DFT results

a single Ta adatom on Ir(111) under 3% of biaxial tension; r2SCAN+rVV10; shortest adatom–Ir bond length at the saddle point of the hop with the lowest activation energy: 2.32 Å; height above the topmost atom of the clean surface at the saddle point of the lowest-barrier hop: 1.66 Å; Bader charge at the saddle point of the lowest-barrier hop: 1.24 e; magnitude of the adatom's Hirshfeld spin moment at the transition state of the lowest-barrier hop: 0.00 μ_B